Calculated properties

Compound; Symmetry; System; Theory; Result; measured
beta-hafnium molybdate; -; -; hybrid DFT (HSE06); "calculated smallest direct gap 4.45 eV; bandgap calculated with spin–orbit coupling (SOC) 4.38 eV"; -
ordered CuAlTe1.5Se0.5; C2; -; derived from AMSET without the carriers' screening of phonons (r2SCAN's bands fitted to HSE06's, with spin-orbit coupling), and from the phonons' Boltzmann equation (r2SCAN); peak p-type ZT at 600 K with the lattice thermal conductivity scaled from 300 K 0.275; -
Mn2Pd4InSb; P4/mmm; -; r2SCAN, from the optical spectrum; intraband plasma energy ħω_p 5.89 eV; -
ScInS3; R3c; -; r2SCAN+rVV10; net spin moment 0.00 Bohr magnetons per atom; -
CaGe4O9; C2; -; hybrid DFT (HSE06); calculated VBM–CBM gap 5.24 eV; -
zinc-blende cadmium(II) telluride; F-43m; -; r2SCAN+rVV10, Reuss's bound at 300 K; Reuss bulk modulus KR at 300 K (r2SCAN) 42.0 GPa; bulk modulus 42.4 GPa (cubic, 298 K)
Sr2Pb2CuFeO6; Pnc2; -; r2SCAN+U; compression modulus 84 GPa; -
Ti3GeO8 (100); Cmmm; -; DFT (r2SCAN); ionization energy 7.81 eV; -
NbMnB3; Cmcm; -; DFT (PBEsol); "maximum current spin polarization in any direction (electron–phonon scattering only) 0.00 %; absolute value of the average spin polarisation of the phonon-limited current 0.00 %; ρph(300 K) along the most conductive axis 12.11 μΩ·cm"; -
CePd5Ag2; I4/mmm; -; r2SCAN+rVV10; cell volume per atom 16.5 A^3/atom; -
Ag2ZnGeTe4; I-4; gap: own, wavelength: 589, thickness: 500; r2SCAN with independent particles and r2SCANh's gap, where absorption reaches 1 per μm; absorption onset (α = 1 μm⁻¹) 1.10 eV; -
YAlSe3; Pm; -; DFT (r2SCAN); compression modulus 31 GPa; -